DFT results

Within r²SCAN, Au3Cu4Zn4 [#71] is found to have a Cu–Zn nearest-neighbor distance of 2.53 Å and an Au–Zn nearest-neighbor distance of 2.71 Å. Within r²SCAN, Ca2Ga6Y [#191] is found to have an E_f of -0.64 eV/atom.